At the rSCAN level, Ti₂NiAg (space group P4/mmm) (same cell size and shape as Sc₂NiAg) shows a magnetic moment per atom of 0.71 μB per atom.
At the hybrid DFT (HSE06) level, ZnMn₂SnO₆ (space group R3) shows a magnetic moment per atom of 0.80 μB per atom.
According to r2SCAN+D3(BJ), Ba₂SrRuO₆ (space group I4/m) (ε_biax = -0.5% in the (001) plane) (remark: not the ground state) has a magnetic moment per atom of 0.20 μB per atom.
At the PBEsol+U level, LiCo2GaO4 (space group I-42m) shows a magnetic moment per atom of 0.00 μB per atom.
According to AK13, KCoO₂ (space group P4/nmm) (ε_biax = -1% in the (001) plane) (remark: not the ground state) has a magnetic moment per atom of 1.00 μB per atom.
At the DFT (PBEsol) level, Mn3FeCo2Ni2 (space group C222) (remark: doubtful) shows a magnetic moment per atom of 0.30 μB per atom.
According to DFT (PBEsol), VMn₂Cd (space group Cmmm) (remark: doubtful) has a magnetic moment per atom of 0.79 μB per atom.
At the r2SCAN+SOC level, Ir2Ni (space group P-3m1) (+2% uniaxial strain along [11-20]) shows a magnetic moment per atom of 0.19 μB per atom.
At the r2SCAN+D3(BJ) level, V₃GaO₈ (space group Cm) (-2.4% [010] uniaxial strain) shows a magnetic moment per atom of 0.17 μB per atom.
At the WC level, Fr2MnCl6 (space group Fm-3m) shows a magnetic moment per atom of 0.33 μB per atom.
According to DFT (PBEsol), MnTlSn (space group I4mm) has a magnetic moment per atom of 1.21 μB per atom.
According to DFT (r2SCAN), Co₅Pt (space group Cmmm) has a magnetic moment per atom of 1.66 μB per atom.
At the DFT (r2SCAN) level, V2MoZn (space group P4/nmm) shows a magnetic moment per atom of 0.26 μB per atom.
According to DFT (r2SCAN), NiGe (space group P6₃/mmc) (same cell size and shape as NiSn) has a magnetic moment per atom of 0.00 μB per atom.
According to hybrid DFT (HSE06), MnPd₂Pt (space group P4/mmm) has a magnetic moment per atom of 1.35 μB per atom.
According to DFT (PBEsol), CoBi₂O₆ (space group P3̄1m) (+2.4% strain along [0001], no Poisson relaxation) (remark: doubtful: two programs disagree under PBEsol) has a magnetic moment per atom of 0.34 μB per atom.